Calculated properties

At the r2SCAN level, one Ar atom captured by the Ti monovacancy in AlTi (space group P4/mmm, No. 123) (argon with 4 Ti and 8 Al in its coordination shell) (remark: run without spin, though r2SCAN would give the crystal moments) shows a net Bader charge of argon of -0.32 e and an argon atomic volume V from Bader partitioning of 17.0 Å³.